| Crystal | Space group | Theory | Remark | ΔHf [eV/atom] |
|---|---|---|---|---|
| NbLaCa2O6 | R-3 | mBEEF | - | -3.31 |
| GaGd3O | P-4m2 | r²SCAN | - | -1.47 |
| Ni2Ti2GeSi | P4mm | MACE-MPA-0 (machine-learned potential) | - | -0.70 |
| AgZn2I5 | P1 | r²SCAN | - | -0.72 |
| HfSr6O8 | Fm-3m | PBEsol | - | -3.04 |
| Lu4S4TeSe | C2/m | HSE06 | - | -2.11 |
| NbLaMg2O6 | I4/m | r²SCAN | - | -2.65 |
| Y2ZrCu3 | P-3m1 | N12 | - | -0.08 |
| Sc2SbTe | R3m | r²SCAN | - | -1.20 |
| BaFr2Cl4 | I4/mmm | MS0 | - | -2.33 |
| Al7GaP3As4Sb | Pm | HSE06 | - | -0.57 |
| Sc3In2YO6 | C2/m | r²SCAN | - | -2.28 |
| In3GaAs2Sb2 | C2/m | r²SCAN | - | -0.05 |
| Zr2Hf2C | P-3m1 | SevenNet-l3i5 (machine-learned potential) | - | -0.42 |
| GaIn5As4Sb2 | C222 | LDA | - | -0.17 |
| Pb3Sn5Si2 | Cm | optB86b-vdW | doubtful: it includes the strain energy of another functional's geometry | 0.22 |
| Sn2GeSi | P3m1 | optB88-vdW | doubtful: it includes the strain energy of another functional's geometry | 0.14 |
| Mg4STe2Se | Pm | TM | - | -1.05 |
| YTeCl | P4/nmm | PET-OMat-S+D3(BJ) (machine-learned potential) | - | -1.96 |
| ZrLu3 | Pm-3m | SOGGA | - | 0.07 |
| GeTe2 | Pbcn | HSE06 | - | 0.07 |
| TaV2Si6 | C222 | vdW-DF | - | -0.23 |
| MgHg2Zn2Se5 | Imm2 | r²SCAN+D3(BJ) | doubtful: it includes the strain energy of another functional's geometry | -0.69 |
| Zr4TiCu | P4/mmm | optB88-vdW | - | -0.03 |